DFT results

monoclinic PtNiCu₂(010) surface in C2/m, d_slab = 5.3 Å by optB88-vdW (remark: doubtful) => vacuum work function 4.91 eV